Calculated properties

compound; symmetry; functional; remark; formation energy [eV/atom]; experiment
HgZn4Te5; P3m1; HSE06; doubtful: it includes the strain energy of another functional's geometry; -0.5; -
H2AsPZrO6; P3m1; rVV10; -; -1.9; -
Ta4Co3; P6/mmm; optB86b-vdW; -; -0.2; -
BaCdSn2Se4; C2/m; HSE06; doubtful: it includes the strain energy of another functional's geometry; -0.9; -
PtSO4; I-4; WC; doubtful: it includes the strain energy of another functional's geometry; -0.8; -
ZnNbTi₂; Fm3̄m; rMS-RPBEl; -; -0.1; -
Ba4Zn3HgAs4; P1; PBEsol; -; -0.8; -
ordered Ga₀.₇₅Al₀.₂₅P₀.₅Sb₀.₅; R3m; SevenNet-0 (machine-learned potential); -; -0.2; -
Zn₂BaGe₂; Fmmm; HSE06; doubtful: it includes the strain energy of another functional's geometry; -0.4; -
AuCs₅O₂Se; P4/mmm; HSE06; doubtful: it includes the strain energy of another functional's geometry; -1.0; -
TlHgCuTe₃; Cm; SCAN+rVV10; doubtful: it includes the strain energy of another functional's geometry; -0.1; -
MgCdZn2S4; Cm; HSE06; -; -1.1; -
CuNi₂W; P4/mmm; LDA; -; 0.0; -
AlZnY₂; P4/mmm; SCAN; doubtful: it includes the strain energy of another functional's geometry; -0.5; -
VKBr₆; C2/m; HSE06; -; -1.0; -
AgZr₂; Immm; PBEsol; -; -0.1; -
Mg₂Hg₂Sr; I4/mmm; PBEsol; -; -0.4; -
cubic antiperovskite Sr₃GeO; Pm3̄m; PBEsol; -; -1.5; -
RhKS₂; P3̄m1; vdW-DF-cx; -; -1.0; -
TiAl; Pmma; r²SCAN; -; -0.4; TiAl (P4/mmm): formation enthalpy -75 kJ/mol (298 K)
Ge₂Si₅C; Amm2; PET-MAD-S 1.6 (machine-learned potential); -; 0.3; -
PbMg₂GePAs₃; P1; LDA; doubtful: it includes the strain energy of another functional's geometry; -0.2; -
monoclinic aluminum niobate; -; SCAN; doubtful: it includes the strain energy of another functional's geometry; -3.2; -
Al₂Pt₂LuMg; P3̄m1; PBEsol; -; -0.9; -
ScCaNaF₆; P3; PBEsol; -; -3.7; -
Al₅Ag₃; Amm2; BEEF-vdW; -; 0.0; -
Sc3Ru3Ge2Si; P-62m; HSE06; doubtful: it includes the strain energy of another functional's geometry; -1.1; -
RbSrCO3F; P-6m2; r2SCAN+D3(BJ); -; -2.7; -
GaZn₃Ba₂; Pmm2; HSE06; -; -0.2; -
Hg5S2Se3; Imm2; PET-MAD-S 1.6 (machine-learned potential); -; -0.2; -
ScBa₂AsS₂O₄; I4/mmm; vdW-DF2; -; -2.2; -
ordered Hf₀.₂₅Zr₀.₇₅Cl₂; R3m; r2SCAN+D3(BJ); -; -2.0; -